{"formula": "MnB2", "sg": "P6/mmm", "case": "substitutional Br impurity at the B site, on 1 of 16 sublattice sites", "xc": "WC", "density of states within about 0.4 eV of the Fermi level [states/eV per atom]": 0.450, "spin polarisation near the Fermi level [%]": -11.05, "net spin moment of the cell [μB]": 2.619, "largest spin moment on one atom [μB]": 2.643}